OH-terminated amorphous SiO2 (4.1 OH nm⁻²), reaction O-H* + InCp → O-In* + CpH (InCp = (cyclopentadienyl)indium) at a full inhibitor layer of (dimethylamino)trimethylsilane (bound by SiMe3(NMe2) + H* → SiC3H9* + C2H7N; 2.8 per nm²), less one molecule per cell,, 1.45 nm² supercell, gas pressure 10 Pa; transition-state theory on rev-vdW-DF2//r2SCAN+rVV10 (remark: not checked against measurements; one patch of a glass that a learned potential made; the slab has a lower form; with estimated vibrations); activation energy of the reaction from the adsorbed state, from the local Arrhenius slope at 250 °C: 0.73 eV; log10 k_fwd (k_fwd in s⁻¹, adsorbed reactant) at 250 °C: 5.8; common logarithm of the rate coefficient for the reverse process (per second) at 250 °C: 7.7; Arrhenius activation energy for desorption of the gaseous product at 250 °C: 0.38 eV; log10(k_des/s⁻¹) of the gaseous product at 250 °C: 12.1; log10 γ (γ = reaction probability per collision) at 250 °C: -6.2